formula; space group; system; theory; remark; result
Mg2CdZn2Te5; I-4m2; (100) surface, 8.9 Å film; AM05; doubtful: it includes the strain energy of another functional's geometry; surface energy γ 0.30 J/m2
H2CuSeO5; P-1; S at the O position (S_O) (site 5 of 5), 1 in 20; DFT-PBEsol; -; ΔE_sub 2.01 eV
CoPt3Ni4; C2; -; DFT-HSE06; -; "DOS within ~0.4 eV of E_F 0.330 states/eV per atom; spin polarization ratio near the Fermi energy -41.70 %; maximum local spin moment 2.383 Bohr magnetons"
In2Ga2BAs5; I-4m2; C substituting for B, 1 in 5; DFT-PBEsol; doubtful; computed widest gap in the density of states around E_F 0.242 eV
Pd3Sn2S2; I213; Bi substituting for Sn, 1 in 8; DFT-PBEsol; -; ΔE_sub 0.22 eV
LaBiO3; P21/c; -; DFT-PBEsol; -; Debye temperature from elastic constants 246.9 K
ordered BeSn0.5Si0.5As2; I-4; Ga at the Be position (Ga_Be) (site 2 of 2), 1 in 10; DFT-PBEsol; -; "computed widest gap in the density of states around E_F 0.571 eV; computed energy gap between occupied and unoccupied states 0.000 eV"
Fe2Ge; -; (110) slab, about 11 Å thick; DFT (LDA); -; work function Φ 4.74 eV
Mn2GeO4; -; (010) slab, about 14 Å thick; DFT-PBEsol; not the ground state; "DOS within ~0.2 eV of E_F 0.165 states/eV per atom; spin polarization ratio near the Fermi energy 60.30 %; maximum local spin moment 4.193 Bohr magnetons"
NbWRu2O8; Pmmm; neutral Ru-site vacancy (V_Ru) (site 2 of 2), 36-atom cell, from the pure elements; LAK; doubtful: it includes the strain energy of another functional's geometry; E_form 2.11 eV
Sc4Rh2Ga; R-3m; -; DFT-r2SCAN; -; "lattice constant a 4.590 Å; c lattice constant 22.01 Å"
Zr2PdAl3; P63/mmc; (10-10)-oriented surface, 9.2 Å film; DFT-r2SCAN; -; surface energy γ 1.76 J/m2